formula  system  theory  remark  relative energy (rutile = 0) [meV per formula unit]
α-PbO2-type TiO2 with 1 Al for Ti and 1 P for Ti in 16 formula units  lowest arrangement found, stress-free  r2SCAN+rVV10  this method missed its lab check; the rutile cell can't hold a distortion that may lower it; these methods wrongly put other TiO2 phases below rutile; the α-PbO2-type cell's phonons weren't tested  -5.5
TiO2 in the α-PbO2 structure with 2 Ti replaced by Lu and 1 oxygen vacancy in a cell of 12 formula units  lowest arrangement found, stress-free  DFT-LDA  the same calculation in r2SCAN+rVV10 missed its lab check; the rutile cell can't hold a distortion that may lower it; the α-PbO2-type cell is partly reconstructed; these methods wrongly put other TiO2 phases below rutile; the α-PbO2-type cell's phonons weren't tested  -69.2
anatase TiO2:Ga,Ta (4 Ga and 4 Ta at Ti sites, 8-formula-unit cell)  lowest arrangement found, stress-free  r2SCAN+rVV10  this method missed its lab check; these methods wrongly put other TiO2 phases below rutile  66.6
baddeleyite-type TiO2 with 4 Hf for Ti in 8 formula units  one quasi-random cell, stress-free  DFT-LDA  not checked against measurements; functionals give different forms of the baddeleyite-type cell; these methods wrongly put other TiO2 phases below rutile; the baddeleyite-type cell's phonons weren't tested  -146.2
12-formula-unit anatase TiO2 cell containing 1 Zn_Ti and 1 oxygen vacancy (V_O)  lowest arrangement found, stress-free  GGA-PBEsol  the same calculation in r2SCAN+rVV10 missed its lab check; these methods wrongly put other TiO2 phases below rutile  -46.2
α-PbO2-type (TiO2)_8 cell with Al occupying 1 and P occupying 1 of the Ti positions  lowest arrangement found, stress-free  GGA-PBEsol  the same calculation in r2SCAN+rVV10 missed its lab check; these methods wrongly put other TiO2 phases below rutile; the α-PbO2-type cell's phonons weren't tested  -29.9
anatase TiO2:N,F (1 N and 1 F at O sites, 16-formula-unit cell)  lowest arrangement found, stress-free  HSE06 on r2SCAN+rVV10 geometries  the same calculation in r2SCAN+rVV10 missed its lab check; these methods wrongly put other TiO2 phases below rutile  -87.3
Al-doped brookite TiO2 (2 Al on Ti sites and 1 oxygen vacancy per 16 f.u.)  lowest arrangement found, stress-free  GGA-PBEsol  the same calculation in r2SCAN+rVV10 missed its lab check; these methods wrongly put other TiO2 phases below rutile; the brookite cell's phonons weren't tested  -15.7